Within MACE-MPA-0 (machine-learned potential), MgCu4P2 in P42/mnm is found to have an elastic tensor component C<sub>44</sub> of 35.15 GPa, an isotropic Poisson ratio (VRH) of 0.355, a polycrystalline longitudinal elastic wave velocity v<sub>l</sub> of 5.037 km s⁻¹, a speed of sound (shear waves, polycrystal) of 2.385 km s⁻¹ and a Debye temperature derived from elastic moduli of 332.9 K. Within DFT-PBEsol, Ga6 In1 N7 in R3m, No. 160 (ε_[1-100] = -0.5%, uniaxial) is found to have a calculated E<sub>g</sub> of 0.7 eV.